Computed values

Q: What does r²SCAN+U give for BiFeO₄ (space group I4₁md) (remark: may be too low, without LO-TO splitting)?
A: The maximum phonon wavenumber is 689 1/cm.

Q: What does r2SCAN meta-GGA give for La6PtO12 (space group R-3) (remark: may be too low, without LO-TO splitting)?
A: The maximum phonon wavenumber is 627 1/cm.

Task: estimate the r2SCAN meta-GGA result for Nb2Co2AlSb (space group I-42d).
Answer: maximum phonon wavenumber 360 1/cm, phonon band center 223 1/cm, equivalent Debye temperature for the first phonon frequency moment 427 K, max. phononic bandgap width 0 1/cm, vibrational energy at 0 K 41.4 meV per atom and isochoric specific heat capacity (298 K) 0.298 J g⁻¹ K⁻¹

Task: estimate the r²SCAN+U result for FeGaO₆Ru (space group P-31c) (remark: may be too low, without LO-TO splitting).
Answer: maximum phonon wavenumber 715 1/cm

Task: estimate the r2SCAN meta-GGA result for Cs3Ir2H9 (space group P63/mmc).
Answer: maximum phonon wavenumber 2129 1/cm, phonon band center 741 1/cm, equivalent Debye temperature for the first phonon frequency moment 1422 K, max. phononic bandgap width 572 1/cm, vibrational energy at 0 K 137.8 meV per atom and isochoric specific heat capacity (298 K) 0.233 J g⁻¹ K⁻¹

Q: What does r2SCAN meta-GGA give for Cu2GaAlO4 (space group P-3m1)?
A: The maximum phonon wavenumber is 849 1/cm, the frequency of the uppermost LO branch as q → 0 is 849 1/cm, the phonon band center is 383 1/cm, the equivalent Debye temperature for the first phonon frequency moment is 735 K, the max. phononic bandgap width is 0 1/cm and the vibrational energy at 0 K is 71.2 meV per atom.

Q: What does r²SCAN+U give for AgAuF₆Ni (space group P-31c)?
A: The maximum phonon wavenumber is 420 1/cm, the phonon band center is 225 1/cm, the equivalent Debye temperature for the first phonon frequency moment is 431 K, the max. phononic bandgap width is 42 1/cm, the vibrational energy at 0 K is 41.8 meV per atom and the isochoric specific heat capacity (298 K) is 0.418 J g⁻¹ K⁻¹.

Task: estimate the r2SCAN meta-GGA result for Al₂Fe₃Si₄ (space group Cmcm).
Answer: maximum phonon wavenumber 496 1/cm, phonon band center 304 1/cm, equivalent Debye temperature for the first phonon frequency moment 582 K, max. phononic bandgap width 0 1/cm, vibrational energy at 0 K 56.4 meV per atom and isochoric specific heat capacity (298 K) 0.558 J g⁻¹ K⁻¹